DFT results

Within DFT-r2SCAN, CrMgS4V (Imma, no. 74) is found to have a 11 component of the elastic stiffness tensor in Voigt notation of 128 GPa, a 12 component of the elastic stiffness tensor in Voigt notation of 44.1 GPa, a 13 component of the elastic stiffness tensor in Voigt notation of 74.4 GPa, a 22 component of the elastic stiffness tensor in Voigt notation of 139 GPa, a 23 component of the elastic stiffness tensor in Voigt notation of 74.4 GPa and a 33 component of the elastic stiffness tensor in Voigt notation of 123 GPa.
Within DFT-r2SCAN, AlBa4O8Sb (Cmmm, no. 65) is found to have a bulk modulus under hydrostatic loading of 104 GPa.
Within r2SCAN+rVV10, Ag2NSr8 (C2/m, no. 12) is found to have a saturation magnetic polarisation Js of 0.023 T and a spin polarization of the density of states at the Fermi level of -2 %.
Heusler Fe2SnTi was studied in DFT-r2SCAN, where its net spin moment equals 0.00 Bohr magnetons per atom.
GeNi5 (C2/m, no. 12) was studied in DFT-r2SCAN, where its 44 component of the elastic stiffness tensor in Voigt notation equals 110 GPa, its 55 component of the elastic stiffness tensor in Voigt notation equals 70.1 GPa, its 66 component of the elastic stiffness tensor in Voigt notation equals 118 GPa, its 15 component of the elastic stiffness tensor in Voigt notation equals 40.8 GPa, its 25 component of the elastic stiffness tensor in Voigt notation equals 1.9 GPa and its 35 component of the elastic stiffness tensor in Voigt notation equals -37.9 GPa.
Ba2F7Y (C2/c, no. 15) was studied in DFT-r2SCAN, where its mean Bader basin volume V_Bader of Ba equals 22.8 Å³, its mean Bader basin volume V_Bader of Y equals 11.6 Å³ and its mean Bader basin volume V_Bader of F equals 13.4 Å³.
Within r2SCAN+rVV10 shifted to the HSE06 gap, AlAuTe2 (Pccm, no. 49) is found to have a zero-frequency electronic refractive index of 2.80, a high-frequency dielectric constant of 7.86, an optical constant n at 589 nm of 3.19, an optical anisotropy Δn in the long-wavelength limit of 0.310, a Δn at 589 nm of 0.452 and an absorption threshold for vertical transitions at α = 1 μm⁻¹ of 2.05 eV.
ScZr2 (C2/m, no. 12) was studied in DFT-r2SCAN, where its Sc 3d contribution to N(EF) in states per eV per Sc atom equals 1.02 and its Zr 4d contribution to N(EF) in states per eV per Zr atom equals 0.79.
Within DFT-r2SCAN, Ir2MgSi (Cmcm, no. 63) is found to have an unscreened intraband plasma energy of 5.32 eV, a minimum unscreened plasma energy over polarizations of 2.88 eV, a first (lowest) plasmon energy of 22.94 eV, an αs (opaque sample) of 43 %, a visible light transmission (VLT) through a 10 nm film of 31 % and a spectral extent of optical hyperbolicity of 0.00 eV.
C8H6N2O (P21/c, no. 14) was studied in r2SCAN+rVV10, where its average Bader charge of C equals 0.20 e, its average Bader charge of H equals 0.16 e, its average Bader charge of O equals -0.75 e and its average Bader charge of N equals -0.91 e.
CoNi5Zn6 (Cmmm, no. 65) was studied in DFT-r2SCAN, where its average Bader charge of Co equals -0.06 e, its average Bader charge of Ni equals -0.24 e and its average Bader charge of Zn equals 0.21 e.
AgInS4Sn (Imma, no. 74) was studied in DFT-r2SCAN, where its Pugh's ductility index (B/G) equals 2.94, its vl equals 4.56 km/s, its shear wave velocity equals 2.21 km/s, its mean sound velocity vm equals 2.48 km/s, its T_Debye equals 261 K and its κ_min equals 0.62 W/m-K.
Ag2S3Zr (Cc, no. 9) was studied in DFT-r2SCAN, where its hole effective mass at 13° from the normal to the bc plane equals 0.54 mₑ, its m*h,b equals 1.4 mₑ and its hole band mass in a direction inclined at 13° to [001] equals 2.7 mₑ.
Within r2SCAN+rVV10, C8H6Cl2CuN2 (C2/m, no. 12) is found to have a shear modulus μ of 9.2 GPa, a Young's modulus of elasticity of 24.3 GPa, a Poisson's ratio of 0.32, a ρ of 2.16 g/cm3, a bulk modulus under hydrostatic loading of 17.4 GPa and an elastic anisotropy (universal index) of 9.6.
C8H4F3NO3 (Pnma, no. 62) was studied in r2SCAN+rVV10 shifted to the HSE06 gap, where its real part of the refractive index for E ∥ a at 589 nm equals 1.94, its refractive index along the b axis at 589 nm equals 1.49 and its real part of the refractive index for E ∥ c at 589 nm equals 2.01.
ZnAs2 (P43212) was studied in DFT-r2SCAN, where its B0 equals 61 GPa. Measurements on ZnAs2 (P21/c) find a bulk modulus of 56 GPa.
Within r2SCAN+rVV10, AcNa3Sc2Te6 (C2/m, no. 12) is found to have an atomic volume of 31.1 Å³ per atom.
F6KSe (R-3m, no. 166) was studied in DFT-HSE06, where its calculated energy band gap equals 1.74 eV.
Within DFT-r2SCAN, Mg2Rh5SbSi2 (P4/mbm, no. 127) is found to have a 11 component of the elastic stiffness tensor in Voigt notation of 244 GPa, a 12 component of the elastic stiffness tensor in Voigt notation of 95.3 GPa, a 13 component of the elastic stiffness tensor in Voigt notation of 135 GPa, a 33 component of the elastic stiffness tensor in Voigt notation of 290 GPa, a 44 component of the elastic stiffness tensor in Voigt notation of 79.2 GPa and a 66 component of the elastic stiffness tensor in Voigt notation of 87.5 GPa.
Within r2SCAN+rVV10, Hf(SO4)2·4H2O (Fddd, no. 70) is found to have an in-plane electron effective mass of 4.2 mₑ, an electron density-of-states effective mass of 8.0 mₑ, a Nc at 300 K of 5.7e+20 cm^-3, an energy separation between the two lowest conduction bands of 0.00 eV, an effective mass of holes of 6.3 mₑ and an in-plane hole mass of 6.6 mₑ.
Within DFT-r2SCAN, KO13Ta5 (Pbcm, no. 57) is found to have an a-axis hole effective mass of 1.5 mₑ and a m*h,b of 5.3 mₑ.
Within DFT-r2SCAN, Ti5NbRh4 (P4/mmm) is found to have an atomic volume of 15.2 Å³ per atom.
Within r2SCAN+rVV10, CuGd2KSe4 (Cmcm, no. 63) is found to have a maximum local spin magnetic moment μ_spin within a sphere of 6.98 μ_B and an energy difference E_non-AM − EAM between the most stable non-altermagnetic and altermagnetic orders of -3.4 meV per magnetic atom.
Within DFT-r2SCAN, BaSr3Zn3 (R-3m, no. 166) is found to have a d ln M/d ln V of -0.63 and a bulk modulus under hydrostatic loading of 14.6 GPa.